Computed values

[r²SCAN] Ti2Co5ZnB2 (P4/mbm): volume = 10 Å³/atom
[r2SCAN+rVV10] LaAcI5 (P21/m, #11): sizes of spin moments (with spin-orbit coupling, La) = 0.20 μB
[r²SCAN] Hf2Ni3Cu2 (C2/m, #12): interband ε2 (3 eV) = 13, interband ε2 (5 eV) = 8.9
[r2SCAN+rVV10] Ac2MgN2Br2 (I4/mmm, #139): energy above hull = 0.0 meV/atom, cohesive energy = 4.91 eV/atom, density = 7.36 g/cm³, formation energy with spin-orbit coupling = -1.748 eV/atom
[r²SCAN] CaLaCu2 (P21/m, #11): mean Bader charge (Ca) = 1.31 e, mean Bader charge (La) = 1.11 e, mean Bader charge (Cu) = -1.21 e
[r2SCAN+rVV10] PtAu2Bi4 (Cmmm, #65): colour CIELAB (L*) = 80, colour CIELAB (a*) = 0.00, colour CIELAB (b*) = 1, colour CIELAB (C*) = 1
[r²SCAN] Ca2Mg7 (R-3m, #166): colour CIELAB (L*) = 90, colour CIELAB (a*) = 0.00, colour CIELAB (b*) = 2, colour CIELAB (C*) = 2
[r²SCAN] Co2Ga9 (P21/c, #14): nearest neighbours (Co–Ga) = 2.34 Å
[r²SCAN] CaLaPt2As2 (P-3m1, #164): shear modulus = 39.7 GPa, Young's modulus = 105 GPa, Poisson ratio = 0.32, density = 9.05 g/cm³, hydrostatic bulk modulus = 87.7 GPa, universal anisotropy index = 0.71
[r²SCAN] silver(I) phosphate (Pmn21, #31): hole mass (along a) = 1.3 m_e, hole mass (along b) = 3.1 m_e, hole mass (along c) = 15 m_e
[r²SCAN] SrCaH2Cl2 (P4mm): volume = 18 Å³/atom
[r2SCAN+rVV10] Ba2YPuS6 (P21/c, #14): volume = 27 Å³/atom
[r²SCAN] PuAu2Zn3 (P6/mmm, #191): sizes of spin moments (with spin-orbit coupling, Pu) = 4.93 μB, net spin moment (with spin-orbit coupling) = 5.77 μB per formula unit
[r²SCAN] Re6RhPt (P-6m2): states at Fermi level with spin-orbit coupling = 0.51 per eV per atom
[r²SCAN] ScZrNiRu (F-43m, #216): net moment = 0.0 μB/atom
[r²SCAN] Ni8BAs2 (C2/m): states at the Fermi level per eV per atom of its element (Ni 3d) = 0.51, states at the Fermi level per eV per atom of its element (B 2p) = 0.16, states at the Fermi level per eV per atom of its element (As 4s) = 0.042, states at the Fermi level per eV per atom of its element (As 4p) = 0.22
[r²SCAN] Ti2CoGa2 (I41/amd): resistivity times mean free path along worst axis = 40.5 ×10⁻¹⁶ Ω m², spin polarisation of current = 20 %
[r2SCAN+rVV10] TlIn5S6 (P21/m): bulk modulus = 41 GPa
[r²SCAN] ScTi2TaN4 (P2/m, #10): unscreened plasma energy of free electrons = 6.67 eV, least unscreened plasma energy over polarisations = 6.21 eV, lowest plasmon = 15.55 eV, plasmonic quality −ε1/ε2 at 633 nm = 3.4, sunlight absorbed by an opaque piece = 21 %, daylight through a 10 nm film = 65 %
[r²SCAN] Mn3Pd12Si (P4/mmm): electrons per atom (filled shells, Mn 3d) = 5.4, band centre from the Fermi level (filled shells, Mn 3d) = -2.87 eV, electrons per atom (filled shells, Pd 4d) = 9.3, band centre from the Fermi level (filled shells, Pd 4d) = -2.77 eV, electrons per atom (filled shells, Si 3p) = 2.5, band centre from the Fermi level (filled shells, Si 3p) = -4.59 eV
[r²SCAN] Ag8Zn2Sn (C2/m, #12): plasma frequency = 6.14 eV, rms Fermi velocity = 10.3 ×10⁵ m/s, resistivity times mean free path = 14.1 ×10⁻¹⁶ Ω m², lowest plasma frequency = 6.00 eV, highest plasma frequency = 6.26 eV, resistivity times mean free path along best axis = 14.0 ×10⁻¹⁶ Ω m²
[r2SCAN+U] FrFeF6 (R-3m): net moment = 0.0 μB/atom
[r²SCAN] Mo3CrB4 (Amm2, #38): energy of formation = -0.5 eV/atom
[r²SCAN] TiTa3N4 (Pm-3m): unscreened plasma energy of free electrons = 10.35 eV, lowest plasmon = 4.00 eV, width of clear window above plasmon = 0.00 eV, plasmonic quality −ε1/ε2 at 633 nm = 4.1, sunlight absorbed by an opaque piece = 9 %, daylight through a 10 nm film = 35 %